First-principles data

## HfIr2In in I4/mmm, neutral Ir-on-Hf antisite, 32-atom cell
DFT (PBEsol) results
density of states within about 0.4 eV of the Fermi level: 0.301 states/eV per atom